DFT results

| Crystal | Space group | Case | Theory | Remark | ΔE_sub [eV] |
|---|---|---|---|---|---|
| CrPd6Zn | Pmmm, no. 47 | platinum incorporated on the palladium sublattice (next to 2 Cr, 8 Pd and 2 Zn), substitution level 1/24 | BEEF-vdW | doubtful: it includes the strain energy of another functional's geometry | -0.11 |
| FeIr6Pt | P4/mmm, no. 123 | cobalt incorporated on the iridium sublattice (next to 2 Fe, 8 Ir and 2 Pt), substitution level 1/24 | HSE06 hybrid DFT | - | -0.36 |
| Zr3SnN | Cmcm, no. 63 | oxygen incorporated on the nitrogen sublattice, substitution level 1/6 | MACE-MPA-0 (machine-learned potential) | - | -1.53 |
| Sc3SiC | Pm-3m, no. 221 | aluminum incorporated on the silicon sublattice, substitution level 1/7 | DFT-LDA | doubtful: it includes the strain energy of another functional's geometry | 0.45 |
| α-As | - | substitutional silicon dopant, substitution level 1/54 | PBEsol+D3 | doubtful: it includes the strain energy of another functional's geometry | -0.18 |
| ordered Ga0.25Al0.75Sb | Amm2, no. 38 | arsenic incorporated on the antimony sublattice (next to 4 Al), substitution level 1/16 | GAM | doubtful: it includes the strain energy of another functional's geometry | -0.22 |
| Ta10Ge7 | P-31m, no. 162 | zinc incorporated on the germanium sublattice (6-fold site), substitution level 1/14 | HSE06 hybrid DFT | - | 0.88 |
| ordered Mg0.5Cd0.25Zn0.25Se | I-42m, no. 121 | arsenic incorporated on the selenium sublattice, substitution level 1/16 | r2SCAN meta-GGA | doubtful | 2.69 |
| SrLaIr | P2_1/m, no. 11 | gold incorporated on the iridium sublattice, substitution level 1/8 | r2SCAN meta-GGA | - | -0.43 |
| corundum-type In2O3 | R-3c, no. 167 | gold incorporated on the indium sublattice, substitution level 1/12 | DFT (PBEsol) | - | 5.38 |
| V3Ag2 | I4/mmm, no. 139 | titanium incorporated on the vanadium sublattice (8-fold site), substitution level 1/15 | MS-PBEl | doubtful: it includes the strain energy of another functional's geometry | 0.42 |
| Ba3CaPd | R-3m, no. 166 | lanthanum incorporated on the calcium sublattice, substitution level 1/7 | r2SCAN meta-GGA | - | 1.09 |
| KRhO2 | R-3m | Pt substituting for Rh, 1 in 7 | r2SCAN meta-GGA | doubtful: two programs disagree under PBEsol | 2.11 |
| CaCuBi | P63mc | Te substituting for Bi, 1 in 8 | SG4 | doubtful: it includes the strain energy of another functional's geometry | -0.35 |
| Hf6Zr2Mn | P-62m, no. 189 | titanium incorporated on the zirconium sublattice, substitution level 1/6 | HSE06 hybrid DFT | doubtful: it includes the strain energy of another functional's geometry | -0.13 |
| ordered Si0.5Ge0.25Sn0.25 | P2/m, no. 10 | antimony incorporated on the silicon sublattice (next to 1 Ge and 3 Si), substitution level 1/16 | r²SCAN+SOC | doubtful | 0.42 |
| delafossite ScCuO2 | R-3m | Ta substituting for Cu, 1 in 7 | DFT-LDA | doubtful: it includes the strain energy of another functional's geometry | 1.00 |
| TaNi6In | P4/mmm | Mn substituting for Ni (next to 2 In, 8 Ni and 2 Ta), 1 in 24 | DFT (PBEsol) | - | 1.03 |
| alpha-Cu3V2O8 | P-1 | Br substituting for O (site 2 of 4), 1 in 16 | HSE06 hybrid DFT | doubtful: it includes the strain energy of another functional's geometry | 2.38 |
| Ca2RuAgO6 | R3, no. 146 | potassium incorporated on the calcium sublattice (site 1 of 2), substitution level 1/14 | MS-B86bl | doubtful: it includes the strain energy of another functional's geometry | 4.14 |
| paraelectric SbSI | - | phosphorus incorporated on the antimony sublattice, substitution level 1/8 | MACE-MPA-0 (machine-learned potential) | doubtful: it includes the strain energy of another functional's geometry | 0.62 |
| Ag2HgSe2 | P-1 | Au substituting for Ag, 1 in 14 | r²SCAN+SOC | doubtful: it includes the strain energy of another functional's geometry | 0.03 |
| HfTe3 | P2_1/m, no. 11 | titanium incorporated on the hafnium sublattice, substitution level 1/8 | optB88-vdW | doubtful: it includes the strain energy of another functional's geometry | 0.63 |
| SrAl4O7 | C2/c, no. 15 | selenium incorporated on the aluminum sublattice (site 1 of 2), substitution level 1/8 | SevenNet-0+D3(BJ) (machine-learned potential) | - | 7.89 |